First-principles data

| Formula | Case | Method | Remark | log10 of the effective defect diffusivity in cm²/s at 100 °C, Fermi level at the conduction band minimum, including trapping at charge 0 | log10 of the effective defect diffusivity in cm²/s at 200 °C, Fermi level at the conduction band minimum, including trapping at charge 0 | log10 of the effective defect diffusivity in cm²/s at 300 °C, Fermi level at the conduction band minimum, including trapping at charge 0 | log10 of the effective defect diffusivity in cm²/s at 400 °C, Fermi level at the conduction band minimum, including trapping at charge 0 |
|---|---|---|---|---|---|---|---|
| oxygen vacancy (V_O) in amorphous InGaZnO4 quenched at 270 K/ps | realization no. 8 of the 168-atom cell | r2SCAN + transition-state theory | a learned potential made the glass; not checked against measurements; corrected for the glass's own relaxation | -16.7 | -13.4 | -11.4 | -10.0 |